Simulation summary

LDA (VWN) gives orthorhombic ZrSi (Cmmm) a density of states within about 0.2 eV of the Fermi energy of 0.481 states/eV per atom and a mean Fermi velocity ⟨v_F⟩ of 4.328 10⁵ m/s.

rev-vdW-DF2 gives NCl (Fm-3m) a density of states within about 0.2 eV of the Fermi energy of 0.562 states/eV per atom, a mean Fermi velocity ⟨v_F⟩ of 11.37 10⁵ m/s and an energy relative to the P1̄ phase of 2249 meV per atom.

r2SCAN gives tetragonal NbTa₄C₅ (I4/m) a density of states within about 0.2 eV of the Fermi energy of 0.310 states/eV per atom.

r2SCAN gives tetragonal Pd₂W₃ (I4/mmm) (fixed Nb₃Pd₂ cell) a density of states within about 0.2 eV of the Fermi energy of 0.737 states/eV per atom.

rMS-RPBEl predicts that tetragonal NiMnBaP₂ (I4̄m2) (+4.5% shear, axes [001] and [100]) has a density of states within about 0.2 eV of the Fermi energy of 0.399 states/eV per atom.

HSEsol predicts that tetragonal Ir₂Si (I4/mmm) (fixed Pt₂Si cell) has a density of states within about 0.2 eV of the Fermi energy of 0.583 states/eV per atom and a mean Fermi velocity ⟨v_F⟩ of 8.528 10⁵ m/s.

r2SCAN gives Nb3Mo3PbGe (R3) (+3% uniaxial strain along [0001]) a density of states within about 0.2 eV of the Fermi energy of 0.423 states/eV per atom, an E(ε) − E(0) of 9.757 meV per atom and an applied uniaxial stress (σ > 0 for tension) of 6.065 GPa.

TASK predicts that orthorhombic InCa₂ (Cmcm) (remark: doubtful: the cell's symmetry or starting geometry may have kept it from a lower structure) has a density of states within about 0.2 eV of the Fermi energy of 0.613 states/eV per atom.

rev-vdW-DF2 gives tetragonal S (P4₂/mnm) (P = 4 GPa) (remark: doubtful) a density of states within about 0.2 eV of the Fermi energy of 0.559 states/eV per atom and a mean Fermi velocity ⟨v_F⟩ of 4.908 10⁵ m/s.

HSE06 gives tetragonal CoW₄Ta₅ (P4/mmm) a density of states within about 0.2 eV of the Fermi energy of 0.504 states/eV per atom.

BEEF-vdW gives tetragonal TlAg₈ (I4/mmm) (remark: doubtful: the k-mesh, or the interpolation on it, may be too coarse) a density of states within about 0.2 eV of the Fermi energy of 0.287 states/eV per atom.

AM05 predicts that trigonal NbTaTiN₃ (P3m1) has a density of states within about 0.2 eV of the Fermi energy of 0.441 states/eV per atom.

WC predicts that hexagonal AgCaAs (P6̄m2) has a density of states within about 0.2 eV of the Fermi energy of 0.248 states/eV per atom, a mean Fermi velocity ⟨v_F⟩ of 3.934 10⁵ m/s and an energy relative to the P63mc phase of 91.68 meV per atom.

SCAN gives tetragonal FeLaSi₃ (I4mm) (-4.5% [110] uniaxial strain, lateral dimensions fixed) a density of states within about 0.2 eV of the Fermi energy of 0.423 states/eV per atom.

HSE06 gives tetragonal GaNi₂Co (P4/mmm) (-3% biaxial strain parallel to (001)) a density of states within about 0.2 eV of the Fermi energy of 0.385 states/eV per atom, an electron spin polarization in an energy window around E_F of -25.97 %, a highest spin magnetic moment among all atomic sites of 1.989 Bohr magnetons, an E(ε) − E(0) of 11.15 meV per atom and an average in-plane stress (σ_xx + σ_yy)/2 (tensile > 0) of -5.101 GPa.

BEEF-vdW predicts that PtAl4Ga (P4/mmm) (on the lattice of PtAl4Si) has a density of states within about 0.2 eV of the Fermi energy of 0.281 states/eV per atom.